## a-GaZnO (Ga:Zn = 1:1), O atom (bonded to 2 Ga and 1 Zn; to 2 Ga and 2 Zn without the defect; 2.76 Å from the defect) at an O vacancy holding two H (charge +2; as one H on metal and a hydroxyl; the missing O was bonded to 2 Ga and 1 Zn; nearest metals Ga at 1.5 Å, Zn at 2.4 Å, Ga at 2.5 Å, Zn at 3.1 Å and Zn at 3.3 Å)
HSE06 on r²SCAN geometries results
remark: such values missed their lab check; a learned potential made the glass
oxygen-17 quadrupolar coupling C_Q: 4.78 MHz

## low-density a-InGaZnO4 (ρ = 4.75 g/cm³), O atom (bonded to 2 In and 1 Ga; to 2 In, 1 Ga and 1 Zn without the defect; 3.18 Å from the defect) at an O vacancy holding two H (charge 0; as two H on metals; the missing O was bonded to 1 In and 3 Zn; nearest metals Zn at 1.8 Å, In at 1.9 Å, Zn at 2.0 Å, Zn at 3.2 Å and Zn at 3.2 Å)
LAK on r²SCAN geometries results
remark: such values missed their lab check; a learned potential made the glass; includes a lasting rearrangement of the glass
oxygen-17 quadrupolar coupling C_Q: 4.56 MHz

## a-GaZnO (Ga:Zn = 1:2), O atom (bonded to 4 Zn; 3.79 Å from the defect) at an O vacancy (charge 0; the missing O was bonded to 1 Ga and 2 Zn; nearest metals Zn at 1.3 Å, Ga at 1.6 Å, Zn at 2.2 Å, Zn at 3.4 Å and Ga at 3.4 Å)
DFT (r2SCAN) results
remark: such values missed their lab check; a learned potential made the glass
oxygen-17 quadrupolar coupling C_Q: 2.39 MHz
η (EFG): 0.81

## amorphous In-Zn oxide (In:Zn = 5:1), O atom (bonded to 3 In; to 4 In without the defect; 3.32 Å from the defect) at interstitial H (charge -1; as a hydroxyl; nearest metals In at 2.6 Å, In at 3.0 Å, In at 3.0 Å, In at 3.3 Å and In at 3.3 Å)
DFT (r2SCAN) results
remark: such values missed their lab check; a learned potential made the glass; the structure isn't a minimum in HSE06; it may ionize in a larger cell; metals trap two of the electrons, and in HSE06 such forms are almost never as stable as charge +1; includes a lasting rearrangement of the glass
oxygen-17 quadrupolar coupling C_Q: -2.21 MHz
η (EFG): 0.88